According to PET-OMAD, harmonic (on a structure that the potential relaxed and DFT didn't), NbCoP2 in P63/mmc (element: Co, at: M) has a one-dimensional root-mean-square displacement of cobalt at 298 K (MLIP) of 0.067 angstrom.